DFT results

A magnesium-on-indium substitution in PdAu2In [No. 119] (substituted fraction x = 1/8) was studied in r2SCAN, where its substitution energy equals -0.8 eV.
Within r2SCAN, a platinum-on-gold substitution (site 1 of 3) in La2Au4Al3Si [No. 115] (substituted fraction x = 1/16) is found to have a substitution energy of -0.8 eV.
An indium-on-silicon substitution in HfPdSi [No. 62] (substituted fraction x = 1/8) was studied in PET-OMAD-S (machine-learned potential), where its substitution energy equals 2.1 eV.
A magnesium-on-zirconium substitution (next to 12 Zn and 4 Zr) in ScZr3Zn8 [No. 156] (substituted fraction x = 1/9) was studied in HSE06 (remark: doubtful: it includes the strain energy of another functional's geometry), where its substitution energy equals 0.4 eV.
A copper-on-palladium substitution (next to 7 Ga, 1 Hf and 6 Pd) in HfPd3Ga2 [No. 164] (substituted fraction x = 1/18) was studied in r2SCAN, where its substitution energy equals 1.2 eV.
An aluminum-on-zinc substitution in Sr2ZnNSb [No. 11] (substituted fraction x = 1/8) was studied in LDA (remark: doubtful: it includes the strain energy of another functional's geometry), where its substitution energy equals -0.1 eV.
An indium-on-molybdenum substitution (3-fold site) in HfMoCN [No. 157] (substituted fraction x = 1/9) was studied in HSE06, where its substitution energy equals 1.6 eV.
Within r²SCAN+D3(BJ), a silver-on-scandium substitution in wolframite-type scandium tantalate (substituted fraction x = 1/4) is found to have a substitution energy of 10.9 eV.
Within r2SCAN, an antimony-on-tellurium substitution (next to 2 Cd and 2 Zn) in ordered Cd0.25Zn0.75Te [No. 115] (substituted fraction x = 1/16) is found to have a substitution energy of 1.6 eV.
Se substituting for As in MgSiPAs [I212121] (1 in 10) was studied in SevenNet-0 (machine-learned potential), where its substitution energy equals -0.8 eV.
A silicon-on-aluminum substitution in HfNb2Al2 [No. 127] (substituted fraction x = 1/12) was studied in r²SCAN+rVV10, where its substitution energy equals -1.4 eV.
A platinum-on-gold substitution (next to 10 Ag and 2 Au) in Au3Ag7 [No. 2] (substituted fraction x = 1/9) was studied in r2SCAN, where its substitution energy equals 0.1 eV.
Gd substituting for Y in YSi2 [P6/mmm] (1 in 8) was studied in r2SCAN, where its substitution energy equals 0.0 eV.
Within r²SCAN-L, a lead-on-aluminum substitution (next to 6 Al and 6 Nb) in Nb3Al5 [No. 123] (substituted fraction x = 1/20) (remark: doubtful: it includes the strain energy of another functional's geometry) is found to have a substitution energy of 2.3 eV.
Within PET-MAD-S 1.6 (machine-learned potential), a tin-on-germanium substitution in Ag2CdGeS4 [No. 33] (substituted fraction x = 1/4) is found to have a substitution energy of 0.0 eV.
Fe substituting for Pt in IrPtCuAl [F-43m] (1 in 8) was studied in MACE-MPA-0 (machine-learned potential), where its substitution energy equals 1.0 eV.